Computed values

* (010)-oriented monoclinic Hf₂O₇Y₂ surface in C2/m, No. 12, 9.4 Å film: LDA (remark: doubtful: it includes the strain energy of another functional's geometry) E_surf 1.51 J m-2
* trigonal MoS₂Se₂Ta in P3m1, No. 156, Sb-on-Se substitution (next to 3 Mo), 1 in 8: PET-OMat-S (machine-learned potential) (remark: doubtful: it includes the strain energy of another functional's geometry) substitution energy E_sub 1.49 eV
* (101̄0)-oriented hexagonal NiS surface, 12.0 Å film: LDA density of states within about 0.2 eV of the Fermi energy 0.663 states/eV per atom
* orthorhombic MoSSe₃W in Pmn2₁, No. 31, Fe-on-Mo substitution, 1 in 4: rVV10 computed energy gap between occupied and unoccupied states 0.000 eV
* (100)-oriented orthorhombic NiPtSi₂ surface in Pmn2₁, No. 31, 7.0 Å film: GGA-PBEsol average nearest-neighbor distance 2.302 angstrom, film thickness measured between the outermost atomic centers 5.223 angstrom, minimum nearest-neighbour distance 2.227 angstrom
* CrSiTe3, sheet: LDA electron affinity χ 4.71 eV
* monoclinic Hf₃N₆TiZr₂ in P2/m, No. 10: r²SCAN density of states within about 0.4 eV of the Fermi energy 0.322 states/eV per atom
* 1T-Se₂Ti, neutral Se-site vacancy, under -3.6% of biaxial strain in the (0001) plane, 27-atom cell, Ti-rich: PBE+D3(BJ) formation enthalpy 0.87 eV
* C49 TiSi2 in Cmcm, Ge substituting for Si (next to 4 Si and 4 Ti), 12.5% Ge: GGA-PBE density of states within about 0.4 eV of the Fermi energy 0.303 states/eV per atom
* (112̄0)-oriented trigonal AlAs₃Ga₂ surface in P3m1, No. 156, 6.0 Å film: LDA ionization potential 5.23 eV
* (0001)-oriented trigonal Co₂Ni surface in P3̄m1, No. 164, 18.0 Å film: GGA-PBEsol average nearest-neighbor distance 2.424 angstrom, film thickness measured between the outermost atomic centers 15.99 angstrom, minimum nearest-neighbour distance 2.417 angstrom
* 6R-CaSi₂ in R3̄m, No. 166, Ga-on-Si substitution (site 1 of 2), 1 in 16: LDA density of states within about 0.4 eV of the Fermi energy 0.178 states/eV per atom
* Hf3ZrSe7Te in Cm, sheet, 1 layer: PBE+D3(BJ) electron work function 5.02 eV
* monoclinic Sb₄Se₃Te₃ in P2/m, No. 10, 2D sheet, 2 layers: r2SCAN+rVV10 energy of cleavage 0.31 J m-2
* (110)-oriented tetragonal CoNi surface in P4/mmm, No. 123, 6.9 Å film: LDA density of states within about 0.2 eV of the Fermi energy 1.453 states/eV per atom, electron spin polarization in an energy window around EF -72.42 %, largest local magnetic moment (spin contribution) 1.763 μ_B
* tetragonal Al₂InSb₆Sc₃ in P4mm, No. 99, neutral antisite Al on the In sublattice, 48-atom cell: GGA-PBEsol density of states within about 0.4 eV of the Fermi energy 0.436 states/eV per atom